Computed values

an independent-particle absorption spectrum (r2SCAN, shifted to G0W0's gap) predicts that Ba2TiSnO6 (space group Fm-3m) (remark: by direct transitions alone, 0.11 eV above the indirect gap) has a photon energy at α = 1 × 10⁴ cm⁻¹ of 5.02 eV.